At the r²SCAN+rVV10 level, triclinic Li2PbNpBr8 in P-1, #2 shows a net magnetic moment μ of 0.2 μ_B/atom.

According to r2SCAN meta-GGA, monoclinic AuRu2O3F6 in Cm, #8 has a net magnetic moment μ of 0.1 μ_B/atom.

According to r2SCAN meta-GGA, tetragonal RuRh3Ga4 in P4/mmm, #123 has a shear modulus of 95.8 GPa, a tensile modulus of 250 GPa, a Poisson's ratio ν of 0.31, a theoretical density of 10.6 g/cm³, a B of 216 GPa and a universal anisotropic index of 0.00.

According to r²SCAN+rVV10, monoclinic Rb2K3AgBr6 in C2/m, #12 has an occupation n_4p per Br atom of 5.7 and a centroid of the occupied Br 4p PDOS (E_VBM = 0) of -1.46 eV.

According to r²SCAN+rVV10, monoclinic C12H8Cl2MnN4 in P2_1/c, #14 has a maximum sphere-projected spin moment of 4.28 Bohr magnetons and a total energy of the lowest non-AM ordering minus that of the lowest AM ordering of -3.9 meV per magnetic atom.

At the r²SCAN+rVV10 level, rhombohedral C8H18F6O6P2S2 in R-3m, #166 shows a mn* parallel to the (001) plane of 5.8 m0 and an effective electron mass in the c direction of 3.0 m0.

According to r²SCAN+rVV10, La6As3P2O in C2/m has an imaginary part of the interband dielectric function at 3 eV of 7.0 and an imaginary part of the interband dielectric function at 5 eV of 7.8.

According to r²SCAN with spin–orbit coupling, Ba2SiO2S2 in P21/m has a spin-orbit-induced spin splitting in the valence band of 0.00 meV, an α (VB spin splitting) of 0.00 eV Å, a SOC-induced conduction-band spin splitting of 0.00 meV and a spin-splitting strength α in the conduction band of 0.00 eV Å.